Computed values

Formula  Symmetry  Method  Theoretical smallest direct gap [eV]
Pb4CdSe3Te2  R-3m, no. 166  r2SCAN+rVV10  0.960